Calculated properties

- fcc Ca (space group Fm-3m), at 3 GPa: PET-OMAD-S (machine-learned potential) compression modulus 26 GPa; vs experiment: Ca (fcc, Fm-3m) at ambient pressure: bulk modulus 17.2 GPa (298 K, annealed)
- rock-salt lead(II) selenide, uniaxially strained by -1% along [001]: DFT (PBEsol) (remark: doubtful: the gap is so narrow that the bands may be crossed or inverted) calculated direct gap Eg,dir 0.140 eV; vs experiment: unstrained PbSe (rocksalt, Fm-3m): smallest direct gap 0.29 eV (300 K, direct)